Calculated properties

- Pt₂Sn₃ in P6₃/mmc, point defect Rh_Pt, 25% Rh-doped: r2SCAN+SOC D(E) averaged from about 0.4 eV below to about 0.4 eV above EF 0.306 states/eV per atom